Task: estimate the DFT (PBEsol) result for the neutral Sb vacancy in NiSb2 (space group #58) (24-atom cell).
Answer: density of states within about 0.4 eV of the Fermi energy 0.468 states/eV per atom

Task: estimate the SevenNet-0 (machine-learned potential) result for W2Mo2ZrHf (space group #44).
Answer: VRH shear modulus G 41.78 GPa, E_Hill 117.4 GPa, highest Gamma-point phonon wavenumber of the calculated cell 206.7 1/cm, energy relative to the composition-weighted average of HfZrW4 and HfZrMo4 in their F-43m forms -3.227 meV atom⁻¹, Voigt-Reuss-Hill Poisson ratio ν_VRH 0.405 and longitudinal wave speed cL in a polycrystal 4.585 km/s

Q: What does hybrid DFT (HSE06) give for Al2InPAs2 (100) (space group #44) (8.2 Å film)?
A: The electron affinity χ is 3.83 eV.

Q: What does DFT (r2SCAN) give for Si6C4SnGe (space group #1) (remark: doubtful: the cell and its end members may not have kept one structure)?
A: The energy relative to the composition-weighted average of Si3C2Ge and Si3C2Sn in their P21 forms is 19.94 meV atom⁻¹.

Task: estimate the DFT (LDA) result for Al5GaN6 (space group #146).
Answer: computed maximum bandgap in the neighbourhood of the Fermi energy 3.646 eV and computed HOMO-LUMO gap 3.646 eV

Task: estimate the DFT (PBE) result for the (001) surface of HfTi4N5 (space group I4/m) (6.5 Å film).
Answer: vacuum work function 2.76 eV

Task: estimate the DFT (PBE) result for tetragonal HfSrO3 (space group #140) (remark: doubtful: it includes the strain energy of another functional's geometry).
Answer: ΔHf -3.39 eV per atom
When HfSrO3 (Pnma) is measured, the formation enthalpy is -426.26 kcal/mol (298 K).

Q: What does DFT (r2SCAN) give for WMoIrCoCu4 (space group Amm2)?
A: The density of states within about 0.4 eV of the Fermi energy is 0.852 states/eV per atom and the energy relative to the composition-weighted average of WMoIrCo5 and WMoIrCu5 in their Amm2 forms is 41.89 meV atom⁻¹.